| Compound | Space group | System | Theory | Remark | Aluminum-27 nuclear quadrupole coupling eQV_zz/h [MHz] | Voronoi spin population of the atom [electrons] |
|---|---|---|---|---|---|---|
| wurtzite AlN | P63mc | Zn on Al's site next to a vacancy of Al, charge -1, spin 3/2, about Cs symmetry, nucleus: Al with 4 N at 1.87 to 1.89 Å, 3.75 Å from the atom with the most spin, mean of 2 alike | r2SCAN on HSE06 geometries | - | -3.20 | -0.002 |
| α-aluminum(III) oxide | R-3c, No. 167 | chlorine–oxygen complex (Cl_{O}–Oᵢ), charge 0, spin 1/2, about C1 symmetry, nucleus: Al with 4 O at 1.77 to 1.85 Å and 1 Cl at 2.28 Å, 2.93 Å from the atom with the most spin | PBEsol on HSE06 geometries | this charge is never the stable one | 14.2 | -0.002 |